Within HSE06-D3(BJ)//r2SCAN+rVV10, the reaction O-SiHCl2* + H2 → O-SiH2Cl* + HCl (co-reactant's ligand exchange; following O-H* + SiHCl3 → O-SiHCl2* + HCl; the grafted Si is bonded to one O of the surface) on OH-terminated α-cristobalite SiO2(101) with 4.9 OH nm⁻² as single silanols (1.63 nm² cell) is found to have a slab LUMO energy relative to vacuum after the reaction step (any gaseous product removed) of -1.28 eV.
Within HSE06, the W–H complex (W_Hf–H_i) in m-HfO2 (charge +1, spin 1, about C1 symmetry, nucleus: Hf with 7 O at 2.03 to 2.27 Å, 3.45 Å from the atom with the most spin) (remark: hardly checked against measurements for such a metal; the isotropic part lacks core polarization) is found to have an isotropic hyperfine coupling constant of ¹⁷⁷Hf of 5.62 MHz and an axial part (A∥ − A_iso)/2 of the ¹⁷⁷Hf hyperfine tensor of 0.26 MHz.